First-principles data

Q: What does HSE06@PBE give for cubic K2SnCl6 (space group Fm-3m) (+1% biaxial strain in the (001) plane)?
A: The calculated E$_{g}$^dir is 3.772 eV.

Task: estimate the WC result for Ni$_{2}$Pd (space group P$\bar{3}$m1, no. 164) (+1.5% biaxial strain parallel to (0001)).
Answer: calculated band-gap energy 0.00 eV